| formula | symmetry | system | functional | E<sub>strain</sub> [meV atom⁻¹] | average in-plane stress (tensile positive) [GPa] |
|---|---|---|---|---|---|
| Ga<sub>2</sub>InN<sub>3</sub> | I-4m2 | biaxial ε<sub>∥</sub> = +2%, (001) plane | CHGNet 0.3.0 (machine-learned potential) | 3.048 | 1.844 |
| cubic ZnS | - | biaxial ε<sub>∥</sub> = -1.2%, (001) plane | DFT-PBEsol | 1.821 | -1.163 |